## monoclinic CuMgMn3O8 in C2/m
r²SCAN+U results
local magnetic moment on Cu: -0.73 μB

## trigonal RbCaMn2Br8 in P-3
r²SCAN+U+rVV10 results
local magnetic moment on Mn: 4.28 μB

## orthorhombic SrLaGe in Pnma
r2SCAN results
local magnetic moment on Sr: 0.09 μB
local magnetic moment on La: 0.34 μB
local magnetic moment on Ge: -0.03 μB

## orthorhombic ZrCrMn in Imma
r2SCAN results
local magnetic moment on Zr: 0.07 μB
local magnetic moment on Cr: 2.77 μB
local magnetic moment on Mn: -3.11 μB